Calculated properties

With PBEsol on r2SCAN geometries, we obtain for one impact of a neutral 25 eV Ar atom on Si(100)-(2×1), with one H on each dimer atom, after adding 2.5 HCl per nm² (incident along the normal, on a line that passes 0.89 Å from H 0.8 Å below the top and 0.40 Å from Si 2.1 Å below the top, slab at 0 K) (remark: not checked against measurements; a longer run might end differently; one trajectory, not a mean) a lasting change in total energy on going from the undisturbed target and free incident particle to the relaxed target plus any departed particles at rest of 2.76 eV.
With RPBE on r2SCAN geometries, we obtain for one impact of a neutral 50 eV Ar atom on fluorinated monoclinic HfO<sub>2</sub>(-111) surface with 18.3 F atoms per nm² (incident at 75° from the normal, on a line that passes 0.66 Å from F 1.8 Å above the top and 1.29 Å from F 1.0 Å above the top, slab at 0 K) (remark: not checked against measurements; one trajectory, not a mean) a lasting change in total energy on going from the undisturbed target and free incident particle to the relaxed target plus any departed particles at rest of 1.02 eV.